Simulation summary

Q: What does r²SCAN give for Y7Ir6 (space group I4/mmm)?
A: The mean atomic volume is 21.3 Å3/atom.

Task: estimate the r²SCAN result for CaYZrSb3 (space group Imm2).
Answer: formation energy from the elements -1.09 eV atom⁻¹

Q: What does r²SCAN+rVV10 give for Pt3Ba2 (space group Cmce)?
A: The formation energy from the elements is -0.88 eV atom⁻¹.

Q: What does r²SCAN give for WTaHf2C4 (space group P63/mmc)?
A: The mean atomic volume is 11.4 Å3/atom.

Q: What does r²SCAN give for Ca6GeO8 (space group Fm-3m)?
A: The density is 3.53 g/cm³, the formation energy with respect to competing phases is 71 meV per atom and the cohesive energy is 5.56 eV atom⁻¹.

Task: estimate the r²SCAN result for BaAl4 (space group Cmcm).
Answer: formation energy from the elements -0.24 eV atom⁻¹
When BaAl4 (I4/mmm) is measured, the formation enthalpy is -28 kcal/mol (298 K).

Q: What does r²SCAN give for TcMo16Zn7O56 (space group P1) (remark: the magnetic order is undecided)?
A: The magnetic moment is 0.04 μ_B/atom.

Task: estimate the r²SCAN result for Cu3La2Sr2O10 (space group I4/mmm).
Answer: formation energy from the elements -2.17 eV atom⁻¹

Task: estimate the r²SCAN result for a Cu3BiAg3O8(011) slab (space group C2/m) (slab: large).
Answer: oxygen adsorption energy calculated with the r²SCAN functional 2.96 eV, adsorption energy of OOH calculated with the r²SCAN functional 4.49 eV and difference in adsorption energy (O minus OOH) at the r2SCAN level -1.53 eV

Task: estimate the HSE06 result for Ti3AlNdPb3O12 (space group R3c) (remark: 4f levels left out).
Answer: computed electronic band gap 2.91 eV

Task: estimate the r²SCAN+U result for V2Si4O13 (space group C2).
Answer: computed electronic band gap 3.92 eV

Q: What does r²SCAN give for a Ni3B(021) slab (space group Pnma) (NSP calculation)?
A: The specific surface energy is 2.57 J/m^2.